At the r²SCAN level, V_Zn^{0} (site 4 of 7) in Zn7HgS4Te4 [No. 156] (48-atom cell) (remark: doubtful) shows a net spin moment of the cell of 0.329 μB and a largest spin moment on one atom of 0.032 μB.
According to HSE, Ag substituting for Mg in MgCd3Po4 [I-42m] (1 in 4) (remark: doubtful) has a net spin moment of the cell of 1 μB.